DFT-PBE run on Mn4GaP8 (I41/a) finished: E_f = -0.15 eV atom⁻¹
PET-MAD-S 1.6 (machine-learned potential) run on AlB3N4 (Pmm2) (remark: doubtful: it includes the strain energy of another functional's geometry) finished: E_f = -1.16 eV atom⁻¹